Simulation summary

BaNi4InO7 [#216]
functional: r²SCAN
E_f: -1.45 eV/atom

Ga4N2PSb [#160]
functional: OFR2
N(E) within ~0.2 eV of E_F: 0.183 states/eV per atom

KLuO2 [P63/mmc], at 20 GPa
functional: MACE-MPA-0 (machine-learned potential)
atomic volume: 13.3 Å^3/atom

CoPt2Cu2 [#164], in the CoNi2Cu2 lattice
functional: v2-sregTM
theoretical bandgap energy: 0.00 eV

CoCu5 [#10]
functional: HSE06
theoretical bandgap energy: 0.00 eV

La2Rh3Zn [#166]
functional: PBEsol
elastic modulus C33: 224.4 GPa
elastic modulus C44: 24.96 GPa
ν_VRH: 0.361
speed of sound (longitudinal, polycrystalline): 4.263 km/s
polycrystalline transverse sound velocity: 1.988 km/s
elastic Debye temperature θ_D: 252.9 K

FePtO4 [#44]
functional: r²SCAN
lowest optical phonon frequency at Γ (imaginary shown as negative): 21.00 cm⁻¹

LaYCu2Si2 [#164]
functional: HSE06
N(E) within ~0.2 eV of E_F: 0.226 states/eV per atom

PtLi7 [#225], +2% (001) biaxial strain
functional: HSE06
theoretical bandgap energy: 0.00 eV

Mo3CAs [#63], +1.5% (001) biaxial strain
functional: HSE06
theoretical bandgap energy: 0.00 eV

Zr8NiPdGa2 [#89]
functional: MACE-MPA-0 (machine-learned potential)
bulk elastic modulus: 107 GPa

h-tungstia [#191], +2% (11-20) biaxial strain
functional: LDA
strain energy E_s: 19.22 meV/atom
half-trace of the in-plane stress tensor (compression negative): 10.12 GPa

sodium monoxide [#227], +2% biaxial strain parallel to (111), zero out-of-plane strain
functional: PET-OMAD-S+D3(BJ) (machine-learned potential)
strain energy E_s: 3.591 meV/atom
half-trace of the in-plane stress tensor (compression negative): 0.679 GPa

anti-ThCr2Si2-type Dy2BiO2, at 2.5 GPa
functional: HSE06
maximum site-projected spin moment: 4.921 Bohr magnetons

Lu2ZnNi2 [Immm]
functional: PBEsol
E_f: -0.50 eV/atom

In4Ga3AlSb8 [#115]
functional: r²SCAN
E_f: -0.22 eV/atom